First-principles data

HCHO adsorbed on hydroxylated monoclinic HfO2(-111), with 2.3 terminal OH and 2.3 bridging OH per nm², coverage 0.76 per nm², intact by r2SCAN+rVV10 (remark: a bond of the surface opens) => surface deformation energy 1.59 eV, distortion energy of the adsorbate, E_dist,ads 1.63 eV, E_int between the deformed adsorbate and surface -4.75 eV, adsorption energy contribution from nonlocal vdW correlation -0.21 eV, ΔZPVE upon adsorption 0.17 eV, maximum adsorbate vibrational wavenumber (harmonic approximation) 2993 cm⁻¹
HfSiO4 (hafnium(IV) silicate) (space group No. 141), vacancy on the Hf sublattice (VHf), charge -1, spin 1/2, about C1 symmetry, nucleus: Si with 4 O at 1.58 to 1.66 Å, 3.24 Å from the atom with the most spin by HSE06 hybrid DFT (remark: this charge is never the stable one; the isotropic part lacks core polarization) => ²⁹Si Fermi contact term 0.82 MHz, anisotropic ²⁹Si hyperfine constant b (A∥ = a + 2b) -0.36 MHz
amorphous InGaZnO4 with a low mass density of 5.24 g cm⁻³, O vacancy (charge +1; the missing O was bonded to 1 Ga and 2 Zn; nearest metals Ga at 1.9 Å, Zn at 2.3 Å, Zn at 2.3 Å, Zn at 3.1 Å and In at 3.7 Å) by r2SCAN meta-GGA (remark: not checked against measurements; a learned potential made the glass; this form is never the stable one in HSE06) => second-moment width √M2 of the full In, Ga and H ESR hyperfine envelope 113.0 mT, overall ESR hyperfine broadening from In, Ga and H nuclei (standard deviation σ, single dominant nucleus excluded) 18.9 mT, PR_spin (fraction of cell, ≈170 atoms) 0.027
isolated slab with 7 metal-atom layers built from bulk ferroelectric Pca21 Hf0.5Zr0.5O2 in the (100) orientation, polar axis c, Hf and Zr in alternate planes, bare by r2SCAN+rVV10 (remark: the same calculation in HSE06 missed its lab check; the k-mesh can miss a band edge) => ionisation energy from the bulk band edge (polarisation's positive face) 7.78 eV, ionization energy from the bulk VBM at the negative polar surface 8.02 eV
Ca:ZrO2 in the antipolar Pbca phase, 3.12 cation% Ca, with compensating V_O on 1.56% of O sites, clamped to the polar phase's (001) plane at +3% biaxial strain, in its own lowest orientation, one quasi-random Zr31CaO63 cell by r2SCAN+rVV10 => Q_Bader(Ca), mean 1.59 e, Q_Bader(Zr), mean 2.68 e, Q_Bader(O), mean -1.35 e
gaseous MoF2Cl4, name: tetrachlorodifluoromolybdenum by ωB97X-D3(BJ) => central atom–ligand distance d(Mo–F) 1.825 angstrom, central atom–ligand distance d(Mo–Cl) 2.260 angstrom, θ_min(Cl–Mo–Cl) 90 deg, largest chlorine–molybdenum–chlorine bond angle 180 deg, Cl–Mo–F angle 90 deg, ∠F–Mo–F 180 deg
the gas-phase oxidative addition Co(CH2CHCH2)(CO)2 + SiH2Cl2 → CoH(CH2CHCH2)(SiHCl2)(CO)2 by ωB97X-D3(BJ) (remark: a species has a lower, rearranged form; the bond is only partly broken in the product) => Hirshfeld partial charge on Co in the reaction product -0.05 e
interstitial O in amorphous In2O3, at a site where it rests at charge 0 as a peroxide ion, with O bonded to In at 2.23 Å, In at 2.31 Å, In at 2.49 Å, and O bonded to In at 2.16 Å, In at 2.43 Å by r2SCAN meta-GGA (remark: a learned potential made the glass; not checked against measurements, and a related check on crystals missed; a single hole may be bound too weakly; one site in one model) => effective correlation energy U -0.28 eV
gaseous In(SH)⁻, doublet, anion of: (sulfanyl)indium by ωB97X-D3(BJ) => zero point energy (ZPE) 0.214 eV
a-Si3N4 with 4.3 NH2/nm² and 4.3 NH/nm², etch step (*N)3SiF + HF(g) + H2O(g) → (*N)2SiF2 + *NH + H2O(g) (HF breaking the Si-N back bond, with H2O as the proton's relay), at the Si that starts bonded to F at 1.61, N at 1.74, N at 1.74 and N at 1.75 Å, whose 1.74 Å bond breaks, 1.16 nm² cell by rev-vdW-DF2//r2SCAN+rVV10 (remark: r2SCAN+rVV10 missed its lab check on barriers; a lower path may exist; its edge-sharing tetrahedra may be unusually reactive; one patch of a glass that a learned potential made; one site of one small amorphous model; the surface is metastable, as it has a lower form) => forward barrier from the adsorbed state 1.88 eV, ETS (relative to separated reactants) 0.64 eV, E(TS) − E(adsorbed products) 2.31 eV
gaseous AlH2(NMe3)⁻, singlet, anion of: dihydrido(trimethylamine)aluminium by ωB97X-D3(BJ) => zero point energy (ZPE) 3.641 eV
reaction AlCl* → Al* + Cl* on Al-terminated θ-CuAl2(001) by optB88-vdW//rev-vdW-DF2 (remark: this method puts whole depositions too far uphill) => ΔrE for separately adsorbed species -0.29 eV
zinc on the Si sublattice at the Σ11 (113)[1-10] symmetric tilt grain boundary in fluorite CoSi2, 1.07 solute atoms per nm² by LAK + Landauer transport (remark: the same calculation in r2SCAN missed its lab check on pure metals' clean boundaries; may not be converged) => ΔγGB (specific resistance change from the clean GB) -0.47 fΩ m², areal resistance 1.60 fΩ m², average electron reflection coefficient 55.9 %, Landauer conductance per unit cross-sectional area 0.3503 ×10¹⁵ S/m²
c-C(CH3)CH2CH2CHCH/Rh(111) by optB88-vdW//rev-vdW-DF2 (remark: the same calculation in rev-vdW-DF2 missed its lab check) => formation energy referenced to gas-phase CH4 and H2 4.06 eV
alpha-cristobalite SiO2 (101) surface, single silanol coverage 4.9 /nm², reaction O-H* + Si2H6 → O-SiH3* + SiH4 (first ligand exchange), 1.63 nm² cell by ωB97M-V//r2SCAN+rVV10 with a CCSD(T) cluster correction (remark: r2SCAN+rVV10 missed its lab check on barriers; a lower path may exist) => Ea (relative to the adsorbed state) 1.96 eV, TS energy vs. separated reactants 1.57 eV, reverse activation barrier measured from the adsorbed final state 2.96 eV, Ea,overall incl. desorption (largest energy increase from any state to a later one) 1.96 eV
reactant complex of the gas-phase oxidative addition Ru(tmm)(CO)2 + CH3CH2I → Ru(C2H5)(tmm)I(CO)2, singlet; tmm: trimethylenemethane by r2SCAN-D4//ωB97X-D3(BJ) (remark: not checked against measurements) => relative enthalpy at 298 K (vs. separated reactants) -100.5 kJ mol⁻¹
amorphous In-Zn oxide (In:Zn = 1:2), In atom (neighbours O at 2.08, 2.09, 2.17, 2.23 and 2.28 Å; nearest metal Zn at 3.08 Å; 2.8 Å from the defect) at interstitial H (charge 0; as H on metal; nearest metals Zn at 1.7 Å, Zn at 1.8 Å, In at 2.8 Å, Zn at 2.9 Å and Zn at 3.3 Å) by LAK on r2SCAN geometries (remark: a learned potential made the glass; the structure isn't a minimum in HSE06; the isotropic part lacks core polarization; this form is never the stable one in HSE06) => A_iso(¹¹⁵In) -47.3 MHz, principal value of A(¹¹⁵In) with the smallest magnitude -46.6 MHz, ¹¹⁵In HFCC (intermediate-magnitude principal component) -46.8 MHz, largest-magnitude principal value of the ¹¹⁵In hyperfine tensor -48.6 MHz
wurtzite aluminium nitride, Ni incorporated on the Al sublattice (NiAl), in its lowest form at each charge by DD-r2SCAN (remark: not checked against measurements) => lowest eigenvalue of the elastic dipole tensor in charge state -2, with the Fermi level at the VBM (positive for lattice expansion) -4.1 eV, elastic dipole tensor, middle principal component, q = -2, EF at VBM, positive if the defect expands the lattice 15.7 eV, P1 in the -2 charge state for EF = Ev (elastic dipole principal values ordered P1 ≥ P2 ≥ P3, positive for dilatation of the crystal) 15.7 eV
bare W(110), HfCl4 adsorbed on a full inhibitor layer of butyl(dimethylamino)dimethylsilane (bound by SiMe2(nBu)(NMe2) → SiC8H20N* + ½ H2; 2.0 per nm²), 1.48 nm² cell by transition-state theory on optB88-vdW//r2SCAN+rVV10 (remark: not checked against measurements; with estimated vibrations) => log10 of the rate coefficient for molecular desorption in s⁻¹ at 150 °C 10.8, log10 of the rate coefficient for molecular desorption in s⁻¹ at 250 °C 11.9, log10 of the rate coefficient for molecular desorption in s⁻¹ at 350 °C 12.6
the gas-phase reaction HfF3 → HfF2 + F by a collision-limit estimate on PBE0-D3(BJ) (remark: not checked against measurements) => log₁₀ of the upper-bound high-pressure-limit rate coefficient in s⁻¹ at 200 °C -54.9, log₁₀ of the upper-bound high-pressure-limit rate coefficient in s⁻¹ at 300 °C -42.4, log₁₀ of the upper-bound high-pressure-limit rate coefficient in s⁻¹ at 400 °C -33.7
a-InZnO (In:Zn = 5:1), O atom (bonded to 3 In and 1 Zn at 2.01 to 2.35 Å), defect-free, quenched sample 1 by r2SCAN with semicore states (remark: such values missed their lab check; a learned potential made the glass) => ¹⁷O quadrupolar coupling constant C_Q -1.82 MHz
non-crystalline In–Ga–Zn oxide with [In]:[Ga]:[Zn] = 3:2:1, O atom (bonded to 3 In and 1 Ga; 3.29 Å from the defect) at an O vacancy (charge 0; the missing O was bonded to 2 In and 1 Ga; nearest metals In at 1.8 Å, In at 2.3 Å, Ga at 2.6 Å, Ga at 3.0 Å and Ga at 3.3 Å) by LAK on r2SCAN geometries (remark: such values missed their lab check; a learned potential made the glass; it may ionize in a larger cell) => ¹⁷O quadrupolar coupling constant C_Q 1.86 MHz
isolated slab with 6 metal-atom layers built from bulk ferroelectric Pca21 ZrO2 in the (010) orientation, polar axis c, with 1 × (O replaced by 2 F) on each face per 27 Å² cell by r2SCAN+rVV10 (remark: not checked against measurements) => mean F–cation distance for F atoms bonded to 1 cation at the surface 1.92 angstrom, average atoms-in-molecules (AIM) charge per surface F atom bonded to 1 cation -0.69 e, avg. bond length of surface F (CN = 2) 2.12 angstrom, average Bader charge on surface F atoms bonded to 2 cations -0.75 e, avg. bond length of surface O (CN = 2) 1.97 angstrom, average Bader charge on surface O atoms bonded to 2 cations -1.19 e
wurtzite zinc monoxide (space group No. 186), P incorporated on the O sublattice (PO), charge -1, no free-carrier scattering, 1e20 defects/cm³, 300 K, relaxation-time approximation by PBEsol (partly with r2SCAN force constants) + T-matrix and Boltzmann transport (remark: the same calculation in r2SCAN missed its lab check on dopants that give free carriers; the defect's scattering is probably a little low; the change in the bonds probably reaches beyond the atoms calculated) => ν at 50% cumulative κL 1.8 THz, phonon mean free path (MFP) at which cumulative κ reaches 50% of the total 110 nm
SiH3CH3 adsorbed on Si-terminated NbSi2(10-12) by RPBE//rev-vdW-DF2 (remark: the same calculation in rev-vdW-DF2 missed its lab check) => ΔE_ads (negative for stable adsorption) -0.10 eV, E_form (ref. CH4(g), SiH4(g), H2(g)) 0.23 eV
isolated neutral Sb–Hg diatomic system, lowest electronic state found, relative to the separate atoms by scalar-relativistic CCSD(T) (remark: not checked against measurements) => pair potential V(r) at r = 1.5 Å 40.37 eV, pair potential V(r) at r = 1.6 Å 26.47 eV, pair potential V(r) at r = 1.8 Å 11.38 eV, pair potential V(r) at r = 2 Å 4.868 eV, pair potential V(r) at r = 2.2 Å 2.132 eV, pair potential V(r) at r = 2.4 Å 1.071 eV
(111) face of TiN with a full O adlayer, one-third H-capped, occupying the positions of the missing next N layer, Cl atom (in Cl3Hf; bonded to Hf; one of 3 alike) of the adsorbed product of the step O-H* + HfCl4 → O-HfCl3* + HCl, coverage 1.08 per nm² by RPBE ΔSCF on r2SCAN+rVV10 geometries (remark: its lab check passed, but had no case like this; an idealized termination; the product may have lower forms) => Cl 2p3/2 binding energy (referenced to the Fermi level, calibrated to one measured line) 198.56 eV
isolated neutral Ga–Hg diatomic system, lowest electronic state found, classical scattering by the repulsive part of the potential, Hg striking Ga at rest, by laboratory energy by scalar-relativistic r2SCAN (remark: not checked against measurements) => nuclear stopping cross-section Sn(E) at E = 388 eV 714 eV Å², nuclear stopping cross-section Sn(E) at E = 1163 eV 1390 eV Å², nuclear stopping cross-section Sn(E) at E = 3877 eV 2600 eV Å², nuclear stopping cross-section Sn(E) at E = 11631 eV 4330 eV Å²
CCCC* → 2 C2* on Si-terminated NiSi2(111) by harmonic transition-state theory on optB88-vdW//rev-vdW-DF2 (remark: the same calculation in rev-vdW-DF2 missed its lab check on barriers; the surface itself rearranges) => log10(k1/s⁻¹), forward step, T = 200 °C 6.0, log10(k1/s⁻¹), forward step, T = 300 °C 7.3, log10(k1/s⁻¹), forward step, T = 400 °C 8.2, common logarithm of the rate constant of the back reaction in s⁻¹ per site, at 300 °C and unit coverages 8.6
the gas-phase abstraction Ni(tmeda)Cl2 + H → Ni(tmeda)Cl + HCl, tmeda: tetramethylethylenediamine by transition-state theory with Eckart tunneling on r2SCAN-D4//ωB97X-D3(BJ) (remark: not checked against measurements; in ωB97M-V at 300 °C it's limited by collisions, so only an upper bound; overstated, as the saddle lies below the reactants) => log10(k∞/cm³ molecule⁻¹ s⁻¹) at 100 °C -8.7, log10(k∞/cm³ molecule⁻¹ s⁻¹) at 200 °C -8.6, log10(k∞/cm³ molecule⁻¹ s⁻¹) at 300 °C -8.6, log10(k∞/cm³ molecule⁻¹ s⁻¹) at 400 °C -8.5
RuSi (space group Pm-3m), free-standing 0.82 nm thick (110) film, 4 atomic layers, 300 K, current along [001] by RPBE on rescaled r2SCAN geometries (remark: not checked against measurements) => Sharvin conductance per unit width with EF shifted by -0.2 eV 8.01 G₀/nm, Sharvin conductance per unit width with EF shifted by -0.1 eV 8.20 G₀/nm, Sharvin conductance per unit width with EF shifted by +0.1 eV 8.52 G₀/nm, Sharvin conductance per unit width with EF shifted by +0.2 eV 8.43 G₀/nm
Si(100)-(2×1), with one H on each dimer atom, reaction Si-H* + Mo(PhEt)2 → Si-Mo(PhEt)(PhEt·H)* (Mo(PhEt)2 = bis(ethylbenzene)molybdenum), 1.18 nm² cell, gas at 10 Pa by transition-state theory on rev-vdW-DF2//r2SCAN+rVV10 (remark: this method missed its lab check on sticking probabilities; a lower path may exist; an electron probably moves on adsorption; crowded by its periodic images; the saddle may be that of another motion) => activation energy for reaction out of the adsorbed state from the Arrhenius equation at 250 °C 1.37 eV, base-10 logarithm of the unimolecular rate constant from the adsorbed state in s⁻¹ at 250 °C -0.9